Simulation summary

SnPt4S7Se3 (P3m1) / GFN1-xTB (tight binding) (remark: doubtful: it relaxed to a cell whose proportions differ from the given one's by over 8%) / cell volume per atom 17.1 Å³/atom
La2AsSb (Fd-3m, cubic) / OFR2 (remark: doubtful: it includes the strain energy of another functional's geometry) / formation energy from the elements -1.57 eV atom⁻¹